Task: estimate the r2SCAN result for a (001)-oriented CaSiP2 surface (#92).
Answer: E_vac − E_VBM 5.22 eV

Q: What does r2SCAN give for a (100)-oriented Zn3Ti2O7 surface (#36)?
A: The E_surf is 1.02 J m⁻².

Q: What does r2SCAN give for the (22-1) surface of Zr5O2 (C2/c)?
A: The E_surf is 1.79 J m⁻².

Q: What does r²SCAN+U give for Na2Ba2FeTi3Si4O18 (#1)?
A: The bulk modulus is 99 GPa.